* one chlorine atom introduced into the amorphous W36Si14N50 structure, mean across supercells, equilibrium occupancy θ = 0.5 at the most stable site, ideal Cl2 gas: RPBE on rescaled r2SCAN geometries (remark: not checked against measurements; a cell of the glass isn't fully settled; a site's energy may be too low, if the glass itself settled; a most stable site has a host atom moved to another place, and a lower one may have been missed; a learned potential made the glass) log10 of the gas pressure in bar at 25 °C -6.9, log10 of the gas pressure in bar at 100 °C -3.7, log10 of the gas pressure in bar at 400 °C 1.9
* one hydrogen atom introduced into the amorphous Ta75Si25 structure, mean across supercells, equilibrium occupancy θ = 0.5 at the most stable site, ideal H2 gas: RPBE on rescaled r2SCAN geometries (remark: the same calculation in r2SCAN missed its lab check on diffusion barriers; a learned potential made the glass) log10 of the gas pressure in bar at 25 °C -2.1, log10 of the gas pressure in bar at 100 °C -0.3, log10 of the gas pressure in bar at 400 °C 3.0
* one oxygen atom introduced into the amorphous Ti42C17N41 structure, averaged over supercells, half-occupancy condition for the most stable site with an ideal triplet O2 gas: RPBE on rescaled r2SCAN geometries (remark: not checked against measurements; a most stable site has a host atom moved to another place, and a lower one may have been missed; a cell of the glass isn't fully settled; a learned potential made the glass) log10 of the gas pressure in bar at 25 °C -103.9, log10 of the gas pressure in bar at 100 °C -81.1, log10 of the gas pressure in bar at 400 °C -40.9
* one fluorine atom introduced into the amorphous WN structure, mean across supercells, equilibrium occupancy θ = 0.5 at the most stable site, ideal F2 gas: PBEsol on rescaled r2SCAN geometries (remark: not checked against measurements; a cell of the glass isn't fully settled; a most stable site has a host atom moved to another place, and a lower one may have been missed; a learned potential made the glass) log10 of the gas pressure in bar at 25 °C -76.6, log10 of the gas pressure in bar at 100 °C -59.4, log10 of the gas pressure in bar at 400 °C -29.1
* one fluorine atom introduced into the amorphous TaN structure, mean across supercells, equilibrium occupancy θ = 0.5 at the most stable site, ideal F2 gas: RPBE on rescaled r2SCAN geometries (remark: not checked against measurements; a most stable site has a host atom moved to another place, and a lower one may have been missed; a learned potential made the glass) log10 of the gas pressure in bar at 25 °C -107.7, log10 of the gas pressure in bar at 100 °C -84.3, log10 of the gas pressure in bar at 400 °C -43.1
* one sulfur atom introduced into the amorphous Ta36Si14N50 structure, averaged over supercells, half-occupancy condition for the most stable site with an ideal triplet S2 gas: RPBE on rescaled r2SCAN geometries (remark: not checked against measurements; a most stable site has a host atom moved to another place, and a lower one may have been missed; a cell of the glass isn't fully settled; a learned potential made the glass) log10 of the gas pressure in bar at 25 °C -33.6, log10 of the gas pressure in bar at 100 °C -24.8, log10 of the gas pressure in bar at 400 °C -9.3